Relaxed structures from a DFT study of the reaction Cu(hfac)(cod)* → Cu(CF3C(O)CC(CF3)O)(cod)* + H* on Al-terminated θ-CuAl2(001) precovered with 1.6 CH3CH(CH2)CH3 per nm²

They can include metastable forms and reference structures, such as a clean host or a free molecule. Learned potentials proposed many of the starting structures, and made any amorphous part.

A slab (Al80C12Cu30H27), relaxed in rev-vdW-DF2 with the first 60 atoms held:
149
Lattice="13.5152 0 0 0 13.5152 0 0 0 27.5" pbc="T T F"
Al 2.275 0.068 6
Al 5.474 0.428 6
Al 13.447 2.275 6
Al 3.131 2.635 6
Al 7.681 2.771 6
Al 10.88 3.131 6
Al 5.338 4.978 6
Al 8.537 5.338 6
Al 13.087 5.474 6
Al 2.771 5.834 6
Al 10.744 7.681 6
Al 0.428 8.041 6
Al 4.978 8.177 6
Al 8.177 8.537 6
Al 2.635 10.384 6
Al 5.834 10.744 6
Al 10.384 10.88 6
Al 0.068 11.24 6
Al 8.041 13.087 6
Al 11.24 13.447 6
Cu 0 0 7.218
Cu 9.461 1.352 7.218
Cu 5.406 2.703 7.218
Cu 1.352 4.055 7.218
Cu 10.812 5.406 7.218
Cu 6.758 6.758 7.218
Cu 2.703 8.109 7.218
Cu 12.164 9.461 7.218
Cu 8.109 10.812 7.218
Cu 4.055 12.164 7.218
Al 3.987 0.924 8.435
Al 7.186 1.284 8.435
Al 11.736 1.419 8.435
Al 1.419 1.779 8.435
Al 9.393 3.627 8.435
Al 12.591 3.987 8.435
Al 3.627 4.122 8.435
Al 6.826 4.482 8.435
Al 1.284 6.33 8.435
Al 4.482 6.69 8.435
Al 9.033 6.826 8.435
Al 12.232 7.186 8.435
Al 6.69 9.033 8.435
Al 9.889 9.393 8.435
Al 0.924 9.529 8.435
Al 4.122 9.889 8.435
Al 12.096 11.736 8.435
Al 1.779 12.096 8.435
Al 6.33 12.232 8.435
Al 9.529 12.591 8.435
Cu 0 0 9.653
Cu 9.461 1.352 9.653
Cu 5.406 2.703 9.653
Cu 1.352 4.055 9.653
Cu 10.812 5.406 9.653
Cu 6.758 6.758 9.653
Cu 2.703 8.109 9.653
Cu 12.164 9.461 9.653
Cu 8.109 10.812 9.653
Cu 4.055 12.164 9.653
Al 5.491 0.402 10.777
Al 13.415 2.263 10.781
Al 3.107 2.562 10.782
Al 7.694 2.754 10.846
Al 10.896 3.107 10.774
Al 5.325 4.977 10.815
Al 8.537 5.303 10.811
Al 13.086 5.477 10.839
Al 2.788 5.822 10.801
Al 10.734 7.689 10.804
Al 0.427 8.039 10.837
Al 4.991 8.241 10.79
Al 8.2 8.534 10.805
Al 2.618 10.41 10.768
Al 10.4 10.947 10.784
Al 0.097 11.253 10.784
Al 8.012 13.082 10.77
Al 2.247 0 10.917
Al 5.834 10.81 10.904
Al 11.263 13.506 10.91
Cu 9.47 1.337 12.137
Cu 5.432 2.698 12.12
Cu 1.326 4.054 12.117
Cu 10.826 5.397 12.119
Cu 6.764 6.744 12.124
Cu 2.69 8.11 12.113
Cu 12.189 9.466 12.119
Cu 8.066 10.812 12.135
Cu 13.51 0.002 12.173
Cu 4.045 12.174 12.158
Al 7.11 1.014 12.976
Al 12.49 3.711 12.98
Al 6.585 9.019 13.038
Al 1.027 9.796 12.978
Al 3.972 0.959 13.054
Al 1.458 1.796 13.065
Al 9.424 3.604 13.106
Al 3.62 4.121 13.073
Al 6.93 4.448 13.072
Al 1.239 6.341 13.083
Al 4.454 6.631 13.055
Al 9.072 6.888 13.066
Al 12.269 7.179 13.088
Al 9.898 9.396 13.075
Al 4.085 9.887 13.084
Al 12.039 11.727 13.059
Al 9.52 12.55 13.06
Al 6.214 11.994 13.546
Al 11.635 1.164 13.557
Al 1.857 12.351 13.561
C 11.368 0.908 15.544
C 6.335 11.687 15.541
H 13.361 10.939 15.577
C 2.077 12.595 15.556
H 10.328 0.545 15.655
H 5.699 0.866 15.659
H 0.073 2.565 15.662
H 6.881 10.732 15.657
H 3.116 12.944 15.698
H 7.908 13.17 15.704
H 12.016 0.091 15.913
H 11.126 3.036 15.882
H 2.297 10.469 15.918
H 1.429 13.421 15.903
H 5.329 11.518 15.968
C 7.06 12.797 16.322
C 11.569 2.163 16.409
C 1.83 11.345 16.417
C 6.133 0.468 16.593
C 13.055 2.455 16.623
C 0.335 11.055 16.561
H 6.665 1.293 17.092
H 0.151 10.132 17.133
H 13.347 11.886 17.085
H 5.295 0.16 17.241
H 0.018 1.628 17.174
H 13.21 3.382 17.197
H 8.373 11.454 17.438
H 9.767 1.874 17.609
C 7.66 12.271 17.631
H 3.565 11.634 17.715
C 10.847 2.033 17.756
C 2.479 11.481 17.8
H 8.193 13.066 18.176
H 11.239 1.171 18.32
H 6.867 11.879 18.288
H 2.058 12.348 18.337
H 10.979 2.934 18.375
H 2.307 10.584 18.416
